[DFT-PBEsol] NbPd3 in P63/mmc: density of states within about 0.2 eV of the Fermi energy = 0.574 states/eV per atom
[optB88-vdW] Cd3N2 in P-3m1: density of states within about 0.2 eV of the Fermi energy = 0.107 states/eV per atom
[SCAN] AuRh2Zr in P4/mmm, cell parameters taken from ZrRh2Cu: density of states within about 0.2 eV of the Fermi energy = 0.689 states/eV per atom, average electron speed at the Fermi level = 3.691 10⁵ m/s
[DFT-PBEsol] NiTaSi in F-43m, +2% biaxial strain in (001), no Poisson relaxation: density of states within about 0.2 eV of the Fermi energy = 0.769 states/eV per atom, average electron speed at the Fermi level = 3.692 10⁵ m/s, directionally averaged bare plasma frequency = 4.576 eV, unscreened plasma energy in the basal plane = 4.552 eV, bare c-axis plasma frequency ω_p,c = 4.625 eV, ρ × λ (directional average) = 9.413 10⁻¹⁶ Ω m²